{"formula": "SnAuYCa", "sg": "F-43m", "xc": "r2SCAN", "ΔEf [eV per atom]": -0.8}
{"formula": "P2WO8", "sg": "P-3m1", "xc": "rVV10", "ΔEf [eV per atom]": -2.1}
{"formula": "BiCuSe2", "sg": "Pnma", "expt.": "BiCuSe2 (phase not stated): formation enthalpy = -0.2744 eV/atom (298 K, EMF)", "xc": "LDA", "remark": "doubtful: it includes the strain energy of another functional's geometry", "ΔEf [eV per atom]": -0.2}
{"formula": "Bi5AsSb2Se4Te8", "sg": "Pm", "xc": "MACE-MPA-0 (machine-learned potential)", "remark": "doubtful: it includes the strain energy of another functional's geometry", "ΔEf [eV per atom]": -0.2}
{"formula": "RaGa2Br6", "sg": "R3", "case": "sheet, 1 layer", "xc": "r2SCAN+D3(BJ)", "ΔEf [eV per atom]": -1.5}
{"formula": "In6NSb2PAs2", "sg": "Cm", "xc": "LDA", "remark": "doubtful: it includes the strain energy of another functional's geometry", "ΔEf [eV per atom]": -0.1}
{"formula": "Pt2Ti2S6TeSe", "sg": "P1", "xc": "vdW-DF3-opt1", "ΔEf [eV per atom]": -0.9}
{"formula": "DyAgSb2", "sg": "P4/nmm", "xc": "r2SCAN", "ΔEf [eV per atom]": -0.7}